{"compound": "pristine tungsten (110) substrate", "system": "surface W atom (bonded to 10 W, and to C and Al of the adsorbate; 0.1 Å above the adsorbate-free surface's top heavy atom; one of 2 alike) beside intact adsorbed AlMe3, areal coverage of 0.88 per square nanometer", "method": "r2SCAN ΔSCF on r2SCAN+rVV10 geometries", "remark": "its lab check passed, but had no case like this; at best metastable, as a reacted form is lower", "W 4f7/2 core-level binding energy relative to EF (calibrated against one experimental peak) [eV]": 31.23, "ΔBE(W 4f7/2) vs. the substrate peak [eV]": -0.16, "W 4f7/2 CLS in the initial-state approximation, relative to the substrate peak [eV]": 0.01, "ΔBE_final(W 4f7/2) vs. substrate peak [eV]": -0.17}